Calculated properties

| crystal | symmetry | case | method | remark | result |
|---|---|---|---|---|---|
| Na3Li3Bi2 | P-6m2 | - | PBE | - | shear modulus (Hill average) 10.67 GPa; Young's modulus (Hill average) 27.30 GPa; elastic constant C11 42.96 GPa; elastic constant C12 16.53 GPa; elastic constant C13 4.94 GPa |
| Sb2SeTe2 | R3m | sheet, 1 layer | PBE+D4 | doubtful | ionization potential 5.41 eV |